Formula & System & Method & Remark & Tail tilt ⟨θ⟩ from the surface normal [deg] \\
\hline
uncoated rutile-phase SnO2(110) & ordered monolayer of the carboxylic acid C12H25NO2 (R-COOH → RCOO* + H*, R = 11-aminoundecyl, H* on a surface anion), 3.11 molecules/nm², 2 per cell & rev-vdW-DF2 & this kind of calculation missed its lab check; sensitive to the slab's thickness; such tilts were far too large & 55 \\
unmodified niobium (110) & ordered monolayer of the carboxylic acid C5H10O2 (R-COOH → RCOO* + ½ H2, R = butyl), 5.21 molecules/nm², 2 per cell & rev-vdW-DF2 & this kind of calculation missed its lab check; such tilts were far too large; a carboxylate has bent over, and binds through its carbon too & 13.5 \\
unfunctionalized MgO(100) & ordered monolayer of the thiol C18H38S (R-SH → RS* + H*, R = octadecyl, H* on a surface anion), 4.55 molecules/nm², 2 per cell & rev-vdW-DF2 & this kind of calculation missed its lab check; such tilts were far too large; protons moved, so the layer isn't quite the equation's product & 40 \\
unfunctionalized TiN(100) & ordered monolayer of the sulfonic acid C8H18O3S (R-SO3H → RSO3* + ½ H2, R = octyl), 4.48 molecules/nm², 2 per cell & rev-vdW-DF2 & this kind of calculation missed its lab check; such tilts were far too large & 39 \\
unmodified platinum (111) & ordered monolayer of C6H6O (R-OH → RO* + ½ H2, R = phenyl), 4.28 molecules/nm², 2 per cell & rev-vdW-DF2 & this kind of calculation missed its lab check; such tilts were far too large & 48 \\
bare Au(111) & ordered monolayer of the carboxylic acid C7H6O2 (R-COOH → RCOO* + ½ H2, R = phenyl), 3.92 molecules per nm², 2 per cell & rev-vdW-DF2 & this kind of calculation missed its lab check; such tilts were far too large; without the herringbone reconstruction & 13.5 \\
bare NiAl(110) & ordered monolayer of the carboxylic acid C11H5F17O2 (R-COOH → RCOO* + ½ H2, R = 1H,1H,2H,2H-perfluorodecyl), 2.47 molecules per nm², 2 per cell & rev-vdW-DF2 & this kind of calculation missed its lab check; such tilts were far too large & 51.5 \\
unmodified aluminum (111) & ordered monolayer of the phosphonic acid C6H2F5O3P (R-PO(OH)2 → RPO3H* + ½ H2, R = pentafluorophenyl), 3.63 molecules/nm², 2 per cell & rev-vdW-DF2 & this kind of calculation missed its lab check; such tilts were far too large & 33 \\
unmodified molybdenum (110) & ordered monolayer of C6H6O (R-OH → RO* + ½ H2, R = phenyl), 4.77 molecules/nm², 2 per cell & rev-vdW-DF2 & this kind of calculation missed its lab check; such tilts were far too large & 9 \\
unfunctionalized RuO2(110) & ordered monolayer of the amine C4H11N (R-NH2 → RNH2*, R = butyl), 3.4 molecules/nm², 2 per cell & rev-vdW-DF2 & this kind of calculation missed its lab check; r2SCAN+rVV10's magnetism here may be an artefact; such tilts were far too large; without spin, though the layer may be magnetic & 52.5 \\
bare CoSi2(111), ending in a Si-Co-Si trilayer & ordered monolayer of the amine C8H19N (R-NH2 → RNH2*, R = octyl), 4.1 molecules/nm², 2 per cell & rev-vdW-DF2 & this kind of calculation missed its lab check; such tilts were far too large; not every molecule is bonded to the surface & 40.5 \\
bare Ta(110) & ordered monolayer of the carboxylic acid C13H26O2 (R-COOH → RCOO* + ½ H2, R = dodecyl), 5.21 molecules per nm², 2 per cell & rev-vdW-DF2 & this kind of calculation missed its lab check; such tilts were far too large; a carboxylate has bent over, and binds through its carbon too & 4 \\